transition-state theory on PBEsol with r2SCAN+rVV10's prefactor predicts that a single Sb atom adsorbed at an A-type, square-microfaceted step of Re(0001) (remark: the same calculation in r2SCAN+rVV10 missed its lab check on barriers; only a scale, as the barrier is under 3 kT) has a per-path rate constant for adatom hopping on the terrace at 250 °C of 1.4e+11 s⁻¹ and a per-path rate constant for adatom hopping on the terrace at 400 °C of 2.3e+11 s⁻¹.
RPBE//rev-vdW-DF2 gives the reaction NH₂* + O* -> NH* + OH* on silicon-terminated ZrSi₂(021) (axis order c < a < b) (remark: not checked against measurements) an energy change of the surface reaction, each species adsorbed on its own of 0.54 eV.
PBEsol on HSE06 geometries predicts that In on P's site in zinc-blende InP in F-43m (charge +1, spin 3/2, about Td symmetry, nucleus: In with 4 P at 2.55 to 2.57 Å, 6.49 Å from the atom with the most spin, mean of 12 alike) has a ∫(ρ↑ − ρ↓) dV over the atom's Voronoi cell of 0.015 electrons.
r2SCAN+rVV10 with HSE06 band edges predicts that Cr(Cd) in CdTe (best-case growth conditions for incorporation, μ_Cr = 0 eV and μ_Cd = -0.23 eV with the elemental standard states as zero) (remark: the defect may not keep this charge in a larger cell; not checked against measurements) has a defect formation energy of the +2 charge state for E_F at the valence band edge of 1.01 eV.
r2SCAN ΔSCF on r2SCAN+rVV10 geometries predicts that a surface Si atom (bonded to O and 2 C, and to O of the adsorbate; 1.8 Å below the adsorbate-free surface's top heavy atom) beside reacted O3 (turned into CH3O3 (with CH3 from the slab, on Si)) on amorphous SiO₂ bearing 2.1 trimethylsiloxy (OSiMe3) groups and 2.1 OH per nm² (0.69 nm⁻² coverage) (remark: its lab check passed, but had no case like this; one small patch, and a learned potential made the glass; the surface is metastable, as it has a lower form; other products may be lower) has a binding energy E_b of the silicon 2p3/2 level with respect to the vacuum level of the surface without adsorbates (calibrated to one measured line) of 106.40 eV, a ΔE_B(Si 2p3/2) relative to the substrate line of -1.99 eV, a ΔBE_initial(Si 2p3/2) vs. substrate peak of -1.72 eV and a relaxation contribution to the Si 2p3/2 chemical shift with respect to the substrate peak of -0.27 eV.
r2SCAN+rVV10 predicts that a (0001) slab in vacuum with 7 cation layers cleaved from bulk wurtzite AlN (space group P6_3mc) (2 × 2, OH⁻ and H⁺ adsorbed on the positive and negative faces respectively, 3 of each per cell, 1 Y for Al per 33 Å² cell in the outermost cation layer on the negative side) (remark: not checked against measurements; includes a lasting rearrangement of the host) has a site-averaged yttrium effective coordination number of 2.9, a mean yttrium bond length ⟨d⟩ of 2.107 Å, an average Bader charge on the yttrium atoms of 1.88 e and a mean change of the bond vectors well away from the dopants of 0.00 Å.
r2SCAN+rVV10 gives the reaction ZrH3* + F* → Zr vacancy + ZrH3F(g) at a top Zr atom (originally bonded to 6 F) on β-ZrF4(-111) (1.80 nm² cell) (remark: not checked against measurements) a ΔE_des of the etch product of 3.32 eV.
DFT-PBEsol predicts that Ni diffusion along the symmetric tilt grain boundary of hcp Ru with boundary plane (101̄2) and tilt axis [12̄10] (remark: the same calculation in r2SCAN missed its lab check; may depend on the cell's width) has an activation energy in the easiest direction minus the bulk value of -0.96 eV and a segregation-corrected activation energy difference, Q_gb + E_seg − Q_bulk (easiest direction) of -1.55 eV.
rev-vdW-DF2 gives MoO(OH)Br2 adsorbed on Mo/Si-terminated tetragonal MoSi2(110) (remark: this method missed its lab check) a formation energy referenced to solid Mo and gas-phase HBr, H₂O and H₂ of -4.85 eV.
DFT-PBEsol gives the band of the antisymmetric W-Cl stretch of Cl bonded to Mo and W (one mode per cell) at the reacting site after the step WCl5 → WCl4* + Cl* on clean (110) surface of molybdenum (simulation cell of 1.1 nm²) (remark: such values missed their lab check in r2SCAN+rVV10; the product may have lower forms) a wave number (harmonic) of 311 1/cm.
optB86b-vdW predicts that an antiparallel-stacked InTe bilayer (GaSe structure) in AbbA/CbbC stacking (bottom-up stacking notation, uppercase anions) (remark: not checked against measurements; sensitive to the choice of valence shells) has a relative energy with respect to AbbA BaaB stacking of -10.39 meV per unit cell and an interlayer distance between facing atomic planes of 3.147 Å.
DFT-PBEsol gives Tb-doped polar orthorhombic HfO₂ (Pca2₁) with Tb on 6.25% of cation sites and charge-compensating vacancies on 1.56% of O sites (unstressed, disorder represented by a single Hf₃₀Tb₂O₆₃ quasirandom cell) (remark: not checked against measurements) a Hill average of the bulk modulus, K_H of 211 GPa and a shear modulus G (VRH) of 103 GPa.
HISS predicts that N(B) in h-BN in P6₃/mmc (spin state with total moment 0 μB for defect charge 0 and 1 μB for defect charge -1) (remark: a lower electronic state was found; the same atoms are lower as another defect; such values missed their lab check) has a vertical photoionisation energy for electron release from charge state -1 of 3.32 eV and a vertical photoluminescence energy for hole capture at charge -1 of 2.94 eV.
r2SCAN+rVV10 + spin-orbit coupling predicts that a single titanium adatom on a free-standing 2H-WS₂ monolayer compressed biaxially by 2% (remark: such values missed their lab check) has a (2+/+) double donor level above the valence band of -0.33 eV, a (2+/+) double donor level below the conduction band of 2.09 eV and a (+2/+1) charge transition level relative to the vacuum level of -5.98 eV.
r2SCAN on HSE06 geometries predicts that Hf on Al's site next to N on O's site in theta-Al2O3 in C2/m (charge -1, spin 1/2, on the Al site with 6 O at a mean 1.93 Å and the O site with 4 Al at a mean 1.93 Å, about Cs symmetry, nucleus: Hf with 1 N at 2.02 Å and 5 O at 2.04 to 2.29 Å, part of the defect and with the most spin) has a ∫(ρ↑ − ρ↓) dV over the atom's Voronoi cell of 0.360 electrons.
transition-state theory on RPBE//r2SCAN+rVV10 predicts that the reaction SiCl3* + H* → SiCl2* + HCl(g) (elimination from an adsorbed fragment; the group's Cl leaves with the other site's H) at two neighbouring atoms of a step's edge (Si-SiCl3 and Si-H) on otherwise H-passivated Si(001)-2×1 surface with non-rebonded SB steps (surface supercell of 4.73 nm²) (remark: not checked against measurements; a lower path may exist) has a log10 of the rate coefficient for crossing the barrier, in s⁻¹, at 400 °C of -7.5, a log10 of the rate coefficient for crossing the barrier, in s⁻¹, at 600 °C of -2.5, a log10 of the rate coefficient for crossing the barrier, in s⁻¹, at 800 °C of 0.6 and a log10 of the rate coefficient for crossing the barrier, in s⁻¹, at 1000 °C of 2.8.
r2SCAN on r2SCAN+rVV10 geometries predicts that 2H-phase MoS₂ (P63/mmc) with 3.12% Re-for-Mo substitution (dopant concentration 5.8×10²⁰ cm⁻³) (bulk layered structure, periodically repeated neutral impurities, r2SCAN+rVV10 lattice of the pure host, spin-orbit coupling not included) (remark: the same calculation in HSE06 missed its lab check) has a computed E_g(doped) − E_g(undoped), taken between host-like band edges of -0.005 eV.
binary-encounter-Bethe (BEB) theory on Hartree-Fock orbitals with an ωB97M-V threshold gives gaseous MnBr(CO)3 (name: bromotricarbonylmanganese) (remark: not checked against measurements; its ionization threshold is unsure) a 10 eV total electron ionisation (EI) cross-section of 0.100 Å², a 12 eV total electron ionisation (EI) cross-section of 0.792 Å², a 15 eV total electron ionisation (EI) cross-section of 2.14 Å² and a 20 eV total electron ionisation (EI) cross-section of 4.32 Å².
HSE06 on r2SCAN+rVV10 geometries predicts that antipolar Pbca-ZrO₂ with 6.25% of the host cations replaced by strontium and 3.12% of the oxygen sites left vacant to compensate (epitaxially strained to the (001) plane of the polar phase at 0% biaxial strain, in its own lowest-energy orientation, single Zr₃₀Sr₂O₆₂ SQS) (remark: not checked against measurements) has a computed E_g (counting any defect levels) of 5.27 eV.
RPBE//r2SCAN+rVV10 gives the etch step *W + *OH + HCl(g) → *W-Cl + H2O(g) (HCl turning OH into H2O; once the site has reacted with 1 HCl) on O-precovered W(110) (θ_O = 0.5 ML, threefold hollow, 2×1) (cell area 1.13 nm²) (remark: not checked against measurements; other bonds change too) a reaction energy from the separated reactants to the separated products, at the best site found of -0.46 eV.
DD-PBE0 on HSE06 geometries predicts that Mg(Hf) in ferroelectric orthorhombic HfO₂ (charge -1, spin 1/2, about C1 symmetry, nucleus: Hf with 7 O at 2.02 to 2.26 Å, 2.26 Å from the atom with the most spin) (remark: this charge is never the stable one; the electron may be partly the host's own; the isotropic part lacks core polarization) has an isotropic hyperfine coupling constant of ¹⁷⁷Hf of -14.9 MHz and a ¹⁷⁷Hf anisotropic hyperfine parameter b (A∥ = a + 2b) of -0.67 MHz.
r2SCAN+rVV10 predicts that C-doped m-ZrO₂ (P21/c), 3.12% of anion sites substituted, with 3.12% compensating O vacancies (unstrained Zr₃₂C₂O₆₀ supercell) (remark: not checked against measurements) has a Hill average of the bulk modulus, K_H of 207 GPa and a shear modulus G (VRH) of 90 GPa.
r2SCAN-D4/SMD//B3LYP-D4 predicts that NH₄⁺-assisted Ge–Si cleavage by aqueous HF₂⁻ in the Ge(OH)₃-SiH₃ model of SiGe (associative route in 1 M pre-associated etchant with 3 extra explicit solvent waters) (remark: this method missed its lab check; ωB97M-V's barriers for Ge and SiGe are far above those from measured etch rates) has a largest free energy barrier at 25 °C measured from the reactants or any preceding minimum of 147.9 kJ mol⁻¹ and a log10 of the Eyring rate constant per bond (s⁻¹) at 25 °C and 1 M preassociated etchant of -13.1.
r2SCAN+rVV10 predicts that polar orthorhombic (Pca21) Hf0.5Zr0.5O2 with Lu on 6.25% of the cation sites and compensating vacancies on 1.56% of the O sites ((001) film at 0% biaxial strain, one quasi-random Hf15Zr15Lu2O63 cell, uniform polarization reversal through the tetragonal structure) has a V_TS per cation of 33.76 Å³ and a computed E_g (at the transition state) of 4.21 eV.